Simulation summary

HSE06 hybrid DFT gives Gd(SeO4)Cl [C2/m] a theoretical band gap of 4.62 eV.
r²SCAN shifted to the HSE06 gap gives RbTl4F5 [I4/m] a refractive index at long wavelengths of 1.93, an electronic permittivity of 3.72, a refractive index at 589 nm of 2.00, a birefringence at long wavelengths of 0.007, a birefringence at 589 nm of 0.011 and a Abbe number of 17.